Simulation summary

* CdSnGeO5 [No. 15]: r2SCAN+D3(BJ) energy of formation -1.76 eV/atom
* Si5Ge [I-4m2]: r²SCAN energy of formation 0.01 eV/atom
* ZrHf2B6 [No. 191]: r²SCAN energy of formation -1.07 eV/atom
* Fe3CuNi2Ge2 [No. 69]: HSE06 (remark: doubtful) energy of formation -0.13 eV/atom